Computed values

MnGe2 in P4/mmm, (110)-layered antiferromagnetic order | r²SCAN | net spin moment: 0.0 μB/atom